NiSbO$_{4}$ [I4$_{1}$md] / r²SCAN+U / B/G: 2.07 / v$_{l}$: 6.93 km/s / transverse wave speed c$_{T}$: 3.76 km/s / average elastic wave velocity v$_{m}$: 4.19 km/s / Θ$_{D}$: 568 K / κ$_{ph}$,min: 1.7 W/(m K)
Ti$_{3}$TaNb [C2/m] / r2SCAN (remark: metallic, and in good metals electrons carry most of the heat) / B/G: 3.69 / v$_{l}$: 4.75 km/s / transverse wave speed c$_{T}$: 2.12 km/s / average elastic wave velocity v$_{m}$: 2.39 km/s / Θ$_{D}$: 274 K / κ$_{ph}$,min: 0.74 W/(m K)
FeAuF$_{6}$ [R-3] / r²SCAN+U / B/G: 1.09 / v$_{l}$: 3.13 km/s / transverse wave speed c$_{T}$: 2.01 km/s / average elastic wave velocity v$_{m}$: 2.21 km/s / Θ$_{D}$: 276 K / κ$_{ph}$,min: 0.70 W/(m K)
SrCa3Ni2 [C2/m] / r²SCAN+rVV10 (remark: metallic, and in good metals electrons carry most of the heat) / B/G: 1.58 / v$_{l}$: 3.64 km/s / transverse wave speed c$_{T}$: 2.13 km/s / average elastic wave velocity v$_{m}$: 2.37 km/s / Θ$_{D}$: 226 K / κ$_{ph}$,min: 0.45 W/(m K)